Simulation summary

ωB97M-V/SMD//B3LYP-D4 gives the reaction H3PO4 + V(O)(OH)2(OV(O)(OH)2) → V(O)(OH)2(OP(O)(OH)2) + V(O)(OH)3 in aqueous solution (non-ionized species at 1 mol·L⁻¹ in pure water, solvent not modeled explicitly) (remark: checked against only a few measurements) a reaction Gibbs energy Δ_rG at 25 °C of 4.7 kJ mol⁻¹ and an electronic energy change of the reaction of 3.7 kJ mol⁻¹. HSE06 predicts that C on Si's site near the interface of nitrided SiO2 on the polar faces of 4H-SiC (5.8 Å into the 4H-SiC from interface 1, the Si face, (0001), of 4H-SiC against nitrided SiO2, at a site bonded to 4 C) (remark: one site in one model; this method missed its lab check) has an isotropic C-13 hyperfine coupling of the atom with the most spin at charge state -1 of 119.4 MHz. r2SCAN predicts that H at an interstitial site in amorphous In-Ga-Zn oxide (In:Ga:Zn = 2:2:1 at. ratio) (32 potential electron traps sampled, Fermi level at the conduction band bottom) (remark: a learned potential made the glass) has a sites stable in the +1 charge state, as a share of all sites of 100 %. HSE06 predicts that Li on Zr's site in monoclinic ZrO2 in P21/c (net spin 1 μB at charge 0 and 0 μB at charge -1) has an ε(-1/0) − E_v of 1.61 eV and an E_c − ε(-1/0) of 3.68 eV. HISS gives Mg_In defect near the interface between amorphous HfO2 and the amorphous In2O3 beneath it (depth in a-In2O3 = 3.0 Å, relative to interface 1) (remark: one site in one model; shallow levels aren't counted; includes a wider rearrangement of the stack) a lowest-formation-energy charge state with the Fermi level at the valence band edge of amorphous In2O3 of 1 e and an equilibrium defect charge in the n-type limit, E_F = E_C of amorphous In2O3 of -1 e. harmonic transition-state theory on rev-vdW-DF2 gives the reaction NbH2(Cp)* → NbH(Cp)* + H* on Si-terminated NbSi2(10-12) (remark: this method missed its lab check on barriers) a log10(k_rev/s⁻¹) at 300 °C, per site at unit coverages of 9.4. r2SCAN+rVV10//rev-vdW-DF2 gives the dissociation step *CH3CH → *CH3 + *CH on the (111) facet of Al3Sc terminated by both Al and Sc (remark: not checked against measurements) a Δ_rE for separately adsorbed species of 0.49 eV. r2SCAN+rVV10 gives Cu on Ag(111) in pseudomorphic registry (2 atomic layers thick) a WF of 4.45 eV, a closest film–substrate contact to Ag, first film layer of 2.67 Å, a net atomic charge from Bader analysis, per first-layer atom of 0.08 e, a magnitude of the topmost atomic layer's Hirshfeld magnetic moment per atom (spin only) of 0.00 μB and a first moment of the top layer's d-projected DOS relative to E_F of -2.14 eV.